DFT results

| crystal | symmetry | system | method | static permittivity |
|---|---|---|---|---|
| ScHgRbF₆ | P312 | +1.2% uniaxial strain along [11-20] | DFT-r2SCAN | 7.6 |
| Cd₂MgBeTe₄ | P4̄2m | +0.8% biaxial strain in the (001) plane | DFT-PBEsol | 10.3 |
| RbTlHgS2 | P2/c | - | DFT-PBEsol | 11.3 |
| Mg₂C (dimagnesium carbide) | Fm3̄m | +1.5% biaxial strain in the (110) plane | DFT (LDA) | 17.0 |